Computed values

A C atom (in C11H20O2; bonded to 2 C and O) of reacted 2,2,6,6-tetramethyl-3,5-heptanedione (enol) (turned into C12H23O2 (with CH3 from the slab, on Si)) on a-SiO₂ terminated by OSi(CH3)3 (2.1 nm⁻²) and OH (2.1 nm⁻²) (θ = 0.69 nm⁻²) was studied in r2SCAN ΔSCF on r2SCAN+rVV10 geometries (remark: not checked against measurements; one small patch, and a learned potential made the glass; the surface is metastable, as it has a lower form; other products may be lower), where its core-level C 1s binding-energy shift (relative to C bonded to O and 2 C in gaseous Hthd, 1.32, 1.37 and 1.51 Å from its heavy neighbours) equals -1.69 eV, its initial-state part of the C 1s shift (relative to C bonded to O and 2 C in gaseous Hthd, 1.32, 1.37 and 1.51 Å from its heavy neighbours) equals -1.08 eV and its final-state (screening) part of the C 1s shift (relative to C bonded to O and 2 C in gaseous Hthd, 1.32, 1.37 and 1.51 Å from its heavy neighbours) equals -0.61 eV.

Within HSE06 ΔSCF on r2SCAN+rVV10 geometries, a C atom (bonded to 3 H and C) of intact adsorbed EtOH on HfO₂(-111) (monoclinic, hydroxylated, 2.3 terminal OH + 2.3 bridging OH + 2.3 H₂O per nm²) (θ = 0.76 nm⁻²) (remark: not checked against measurements) is found to have a C 1s XPS binding-energy shift relative to C bonded to 3 H and C in ethanol vapor of -0.07 eV.